Q: What does GGA-PBEsol give for S_B in B1 Ir3 Li3 Zr2 [R3m] (site fraction 1/4)?
A: The substitution energy is -0.23 eV.

Task: estimate the GGA-PBEsol result for Mg_Hg in Cd1 Hg2 Te3 [C2] (site fraction 1/8) (remark: doubtful: it includes the strain energy of another functional's geometry).
Answer: substitution energy -1.34 eV

Task: estimate the rev-vdW-DF2 result for Mg substituting for Li in LiAlO2 [P41212] (1 in 8) (remark: doubtful: it includes the strain energy of another functional's geometry).
Answer: substitution energy 2.04 eV

Q: What does PET-OMat-S+D3(BJ) (machine-learned potential) give for Sb_Te (site 3 of 3) in Se1 Te5 [P2] (site fraction 1/20)?
A: The substitution energy is -0.14 eV.

Q: What does GGA-PBEsol give for In_Sn (6-fold site) in Sn7 Zr10 [P3̄1m] (site fraction 1/14)?
A: The substitution energy is 0.93 eV.

Q: What does GGA-PBE give for Sb substituting for Si in FeB-type TiSi [Pnma] (1 in 16)?
A: The substitution energy is 1.91 eV.

Task: estimate the PET-OMat-S (machine-learned potential) result for Fe_V in Mn1 Ta2 V3 [R3̄m] (site fraction 1/12).
Answer: substitution energy -0.11 eV

Task: estimate the GGA-PBE result for C_N (site 1 of 8) in Ge5 Hf1 N8 [Pm] (site fraction 1/16).
Answer: substitution energy 2.27 eV

Q: What does SevenNet-l3i5 (machine-learned potential) give for O_N (site 3 of 6) in Al1 Ga5 N6 [Cm] (site fraction 1/18)?
A: The substitution energy is -1.30 eV.

Q: What does rev-vdW-DF2 give for Sb substituting for S (next to 3 W) in WMoS4 [P-6m2] (1 in 16) (remark: doubtful: it includes the strain energy of another functional's geometry)?
A: The substitution energy is 2.86 eV.

Q: What does r²SCAN give for Ge_As in Al2 As1 Sb1 [P4̄m2] (site fraction 1/8) (remark: doubtful: it includes the strain energy of another functional's geometry)?
A: The substitution energy is 1.73 eV.

Q: What does SevenNet-0 (machine-learned potential) give for Fe substituting for Ni in LaNiBN [P4/nmm] (1 in 8)?
A: The substitution energy is 0.56 eV.

Task: estimate the SevenNet-0+D3(BJ) (machine-learned potential) result for B_Si in silicon(IV) oxide (SiO₂) [I4₁/amd] (site fraction 1/10).
Answer: substitution energy 4.00 eV

Task: estimate the PET-OMat-S+D3(BJ) (machine-learned potential) result for Ge substituting for N in Si2N2O [Cmc21] (1 in 16).
Answer: substitution energy 6.58 eV

Task: estimate the r²SCAN result for Zr_Hf (site 2 of 4) in C2 Hf4 N3 Ti1 [Cm] (site fraction 1/12).
Answer: substitution energy 0.20 eV

Task: estimate the GGA-PBEsol result for Si_In (site 1 of 2) in As5 Ga3 In2 [Cm] (site fraction 1/6) (remark: doubtful).
Answer: substitution energy 0.53 eV

Task: estimate the GGA-PBE result for Sb_Te in sphalerite-type cadmium(II) telluride (site fraction 1/16).
Answer: substitution energy 1.54 eV

Q: What does LAK give for Ta substituting for Mo in TiMo [Pm-3m] (1 in 16) (remark: doubtful: it includes the strain energy of another functional's geometry)?
A: The substitution energy is 0.02 eV.

Q: What does MACE-MPA-0 (machine-learned potential) give for P_Se (site 2 of 2) in Cd3 Se1 Te2 [P3m1] (site fraction 1/6)?
A: The substitution energy is 1.25 eV.

Q: What does PET-OMAD-S+D3(BJ) (machine-learned potential) give for As_Se in antimony selenide iodide (SbSeI) [P2₁/c] (site fraction 1/12)?
A: The substitution energy is 1.01 eV.

Task: estimate the r²SCAN result for Co substituting for Fe in LiFeP [P4/nmm] (1 in 8).
Answer: substitution energy -0.67 eV

Q: What does r²SCAN give for In_Au (site 2 of 2) in Ag3 Au3 Sn2 [Amm2] (site fraction 1/12) (remark: doubtful: it includes the strain energy of another functional's geometry)?
A: The substitution energy is 0.26 eV.

Q: What does SevenNet-l3i5 (machine-learned potential) give for Zn_Sb in Bi1 Sb1 Se1 Te2 [R3m] (site fraction 1/7) (remark: doubtful: it includes the strain energy of another functional's geometry)?
A: The substitution energy is -0.09 eV.

Q: What does PET-OMat-S (machine-learned potential) give for Ag_Pd in Ni1 Pd1 Si2 [Pmn2₁] (site fraction 1/8)?
A: The substitution energy is 2.09 eV.